{"compound": "monoclinic Sn3Si5", "space_group": "Cm", "system": "-3.6% axial strain in the [100] direction", "method": "DFT-LDA", "volume [A^3/atom]": 23.9}
{"compound": "monoclinic SnSiO4", "space_group": "C2", "system": "+1.5% strain along [010], no Poisson relaxation", "method": "DFT (PBEsol)", "average distance from each atom to its closest neighbor [Å]": 1.701, "smallest first-neighbour distance of tin [Å]": 1.919, "maximum first-shell Sn–neighbour separation r_max [Å]": 1.944}